Simulation summary

K2BiPaO6 (space group #216), neutral O vacancy defect
functional: r2SCAN
vacancy-induced change in total magnetic moment: 0.00 μ_B

LiTl3Ag2Mg2Hg2S10 (space group C222), neutral Ag vacancy
functional: r2SCAN
vacancy-induced change in total magnetic moment: 0.00 μ_B